| formula | space group | case | theory | minimum optical phonon frequency ω$_{min}$ at the Γ point (imaginary modes negative) [1/cm] |
|---|---|---|---|---|
| HfAu2 | I4/mmm | at 8 GPa | PBEsol | 112.0 |